Simulation summary

am-InGaZnO4, O atom (neighbours Ga at 1.85 Å (which has 4 O), Zn at 1.87 Å (3 O), Zn at 1.95 Å (4 O); 3.82 Å from the defect) at an O vacancy holding one H (charge +1; as H on metal; the missing O was bonded to 2 In and 1 Zn; nearest metals In at 2.0 Å, In at 2.2 Å, Zn at 2.6 Å, Ga at 3.4 Å and Ga at 3.6 Å) by LAK ΔSCF on r2SCAN geometries (remark: not checked against measurements; a learned potential made the glass; includes a lasting rearrangement of the glass; without the cell's charged background, about 0.2 eV higher per unit of positive charge) → ΔBE(O 1s) relative to the O mean in the defect-free film 0.67 eV